Calculated properties

| Crystal | Symmetry | Theory | Remark | Calculated maximum gap around the Fermi energy [eV] | Calculated ε(lowest unoccupied) − ε(highest occupied) [eV] |
|---|---|---|---|---|---|
| Rb2SnTe5 | Fmmm | HSE06 | doubtful | 1.271 | 1.271 |